rubidium copper oxide Rb3CuO2 (P4_12_12), (1 0 1)-oriented surface; r2SCAN (remark: perhaps lowered by a distortion); surface energy: 0.39 J/m²
TiFe14Al intermetallic (Cmmm), (1 0 0)-oriented surface; r2SCAN; surface energy: 2.37 J/m²
Ti2Ge3Si(1 1 3) slab (Amm2); r2SCAN; surface energy: 1.28 J/m²
copper zinc germanide Cu5Zn2Ge (Pm), (2 0 1)-oriented surface; r2SCAN; surface energy: 1.01 J/m²
orthorhombic palladium monogermanide(0 1 1) slab; r2SCAN; surface energy: 1.00 J/m²
Y6CN2(1 0 -1) slab (C2/m); r2SCAN; surface energy: 1.10 J/m²
digallium pentatelluride(2 0 -1) slab (C2/m); r2SCAN+rVV10; surface energy: 0.15 J/m²
Ba2CdAsP(1 5 0) slab (Cmc2_1); r2SCAN; surface energy: 0.62 J/m²
Heusler Co2FeSn (Fm-3m), (100) surface; r2SCAN; surface energy: 1.67 J/m²
La6IrO12 (R-3), (21-31) surface; r2SCAN; surface energy: 0.79 J/m²
In2GeS(1 1 0) slab (I-42d); r2SCAN+rVV10; surface energy: 0.62 J/m²
calcium molybdenum oxide Ca3MoO6 (P2_1/c), (1 1 1)-oriented surface; r2SCAN; surface energy: 1.03 J/m²
V2SiO4 (Fd-3m), (111) surface; r2SCAN+U; surface energy: 2.08 J/m²
barium lanthanum oxide Ba4LaO5 (I4), (0 0 1)-oriented surface; r2SCAN; surface energy: 0.43 J/m²
SrAs2O6(10-11) slab (P-31m); r2SCAN; surface energy: 0.73 J/m²
zinc beryllium selenide ZnBeSe2 (I-42d), (1 0 2)-oriented surface; r2SCAN+rVV10; surface energy: 0.62 J/m²